Simulation summary

zinc blende GaAs, zinc–sulfur complex (Zn(Ga)–S(As)), net charge 0 e by r2SCAN meta-GGA (remark: such values missed their lab check; one k-point can split like atoms by about 0.3 eV) → As 3d binding-energy shift from the defect-free crystal in the initial-state approximation (average of 3 atoms 3.1 Å from the defect center) -0.30 eV, As 3d binding-energy shift from the defect-free crystal in the initial-state approximation (average of 5 atoms 4.2 Å from the defect center) 0.07 eV, As 3d binding-energy shift from the defect-free crystal in the initial-state approximation (average of 3 atoms 5.0 Å from the defect center) 0.10 eV